Computed values

With r2SCAN+rVV10, we obtain for In4SnTe4 (I-4) a shear modulus of 15 GPa and a Young's modulus of 38 GPa.

With r2SCAN+U, we obtain for LaCuO2 (Pa-3, cubic) a shear modulus of 38 GPa and a Young's modulus of 100 GPa.

With r2SCAN, we obtain for Ra6IrPt2 (C2/m, monoclinic) a shear modulus of 6 GPa and a Young's modulus of 16 GPa.

With r2SCAN+rVV10, we obtain for TlOsOBr4 (C2/m, monoclinic) a shear modulus of 24 GPa and a Young's modulus of 59 GPa.

With r2SCAN, we obtain for HfTi2B2C2 (R-3m, rhombohedral) a shear modulus of 215 GPa and a Young's modulus of 501 GPa.

Calculations on Ta5Mo4B2 (Cmmm, orthorhombic) with r2SCAN yield a shear modulus of 111 GPa and a Young's modulus of 291 GPa.

Calculations on Zr4CN2Cl2 (P-3m1, trigonal) with r2SCAN+D4 yield a shear modulus of 38 GPa and a Young's modulus of 97 GPa.

With r2SCAN+U, we obtain for KFe(SeO3)2 (P-3m1, trigonal) a shear modulus of 23 GPa and a Young's modulus of 59 GPa.

With r2SCAN+U, we obtain for Cr2TiV2O10 (P2_1/c, monoclinic) a shear modulus of 69 GPa and a Young's modulus of 174 GPa.

With r2SCAN, we obtain for ScRhSe (F-43m, cubic) a shear modulus of 39 GPa and a Young's modulus of 106 GPa.

Calculations on MgHf3N (Cmcm, orthorhombic) with r2SCAN yield a shear modulus of 78 GPa and a Young's modulus of 194 GPa.

Calculations on MgNb2N3 (P6_3/mcm, hexagonal) with PBEsol yield a shear modulus of 203 GPa and a Young's modulus of 490 GPa.

Calculations on Ga4Sb3As (P-43m, cubic) with r2SCAN+rVV10 yield a shear modulus of 37 GPa and a Young's modulus of 92 GPa.

Calculations on NaLaCo4P4 (P4/mmm, tetragonal) with r2SCAN yield a shear modulus of 65 GPa and a Young's modulus of 162 GPa.

Calculations on Mg4Se3S (P6_3/mmc, hexagonal) with r2SCAN+rVV10 yield a shear modulus of 19 GPa and a Young's modulus of 51 GPa.

Calculations on Mn3CrO4 (Cmmm) with r2SCAN+U yield a shear modulus of 62 GPa and a Young's modulus of 163 GPa.